Computed values

COS (R3m) by rVV10 => volume 19.9 Å³ per atom
Pt₃ReO₆ (Cmmm) by MACE-MPA-0 (machine-learned potential) => volume 11.9 Å³ per atom